Calculated properties

With r2SCAN+D3(BJ)-ATM, we obtain for SrTlO$_{6}$I (P312) a m$_{e}$* of 0.44 m_e.
With PET-OMAD-S (machine-learned potential), we obtain for Au3SbSe4 (I-42m) a formation energy of 0.07 eV per atom.
With DFT-r2SCAN, we obtain for RbIn$_{2}$BiI$_{6}$ (rubidium indium bismuth iodide) (R3) a formation energy of -0.88 eV per atom.
Calculations on ordered Ba$_{2}$SiSe$_{1.5}$S$_{2.5}$ (P1) with rev-vdW-DF2 yield a m$_{e}$* of 0.60 m_e.